- TlFeO₂ (P1): r2SCAN magnetization M 0.00 μB per atom